First-principles data

AtCs3O (P63/mmc) by r²SCAN+rVV10 -> EFG tensor eigenvalue V_zz for Cs 9.11 ×10²¹ V/m², cesium electric field gradient (EFG) asymmetry parameter 0.22, magnitude of e²qQ/h at the Cs site 0.755 MHz, max. NQR freq. (Cs) 0.161 MHz, EFG tensor eigenvalue V_zz for O -1.34 ×10²¹ V/m², oxygen electric field gradient (EFG) asymmetry parameter 0.00
Ge2O7ThYb (C2) by r2SCAN -> α_s (opaque sample) 90 %, fraction of daylight transmitted by a 10-nm-thick film 92 %, hyperbolic window width 0.00 eV, mean imaginary part of the interband dielectric function from 800 to 2500 nm 1.9
CrMgO4 (Cmcm) by r²SCAN + spin-orbit coupling -> r²SCAN bandgap including SOC 2.67 eV
Zr3PtAu2Al3 (P-62m) by r2SCAN -> wavelength of the dip in reflectivity 700 nm, R at the reflectance dip 49 %